DFT results

## amorphous InGaZnO4 of low density (4.75 g/cm³), O vacancy (charge +1; the missing O was bonded to 3 In; nearest metals In at 1.8 Å, In at 2.0 Å, In at 2.2 Å, Zn at 3.2 Å and Zn at 3.4 Å)
HSE06 on r²SCAN geometries results
remark: not checked against measurements; a learned potential made the glass; this form is never the stable one in HSE06
standard deviation of the whole ESR pattern from In, Ga and H hyperfine splittings: 263.1 mT
standard deviation of the whole ESR pattern from In, Ga and H hyperfine splittings (without the nucleus that adds most): 59.2 mT
participation ratio of the spin (as a share of a cell of about 170 atoms): 0.046

## amorphous InGaZnO_x (In/Ga/Zn molar ratio 2/3/1), O vacancy (charge +1; the missing O was bonded to 1 In and 2 Ga; nearest metals Ga at 1.8 Å, Ga at 2.0 Å, In at 2.3 Å, Ga at 3.4 Å and Zn at 3.6 Å)
LAK on r²SCAN geometries results
remark: not checked against measurements; a learned potential made the glass; this form is never the stable one in HSE06
standard deviation of the whole ESR pattern from In, Ga and H hyperfine splittings: 80.4 mT
standard deviation of the whole ESR pattern from In, Ga and H hyperfine splittings (without the nucleus that adds most): 14.6 mT
participation ratio of the spin (as a share of a cell of about 170 atoms): 0.041